Calculated properties

When PdCu$_2$Al (F$\bar{4}$3m) is calculated with r²SCAN, the lowest zone-centre optic mode frequency (negative when imaginary) is 148.4 cm^-1.